Simulation summary

[r2SCAN linear response, Monte Carlo] orthorhombic BaFe₂O₄ (barium monoferrite) (space group Cmc2₁, no. 36): Néel point calculated by the linear-response method = 914 K [observed: Néel temperature 900 K]
[r2SCAN linear response, Monte Carlo] monoclinic Ba₂Ru₂O₇ (space group C2, no. 5), transition: Néel: Néel point calculated by the linear-response method = 337 K
[r2SCAN linear response, Monte Carlo] orthorhombic FeCoIr₂ (space group Pmm2, no. 25), transition: Néel: Néel point calculated by the linear-response method = 1176 K
[r2SCAN linear response, Monte Carlo] tetragonal LiRuO₂F₂ (space group I4₁md, no. 109), transition: Néel: Néel point calculated by the linear-response method = 783 K